DFT results

Compound & Case & Functional & Remark & ¹⁷O QCC (C_Q) [MHz] & η_Q \\
\hline
non-crystalline InGaZnO4 formed by cooling at 3 kelvin per picosecond & O atom (bonded to 1 In, 1 Ga and 1 Zn; 2.73 Å from the defect) at an O vacancy (charge +2; the missing O was bonded to 1 In, 1 Ga and 2 Zn; nearest metals Zn at 1.8 Å, Zn at 1.8 Å, Ga at 2.7 Å, In at 3.0 Å and Zn at 3.0 Å) & r2SCAN & such values missed their lab check; a learned potential made the glass; includes a lasting rearrangement of the glass; the sign means little, as η is near 1 & -4.74 & 0.91 \\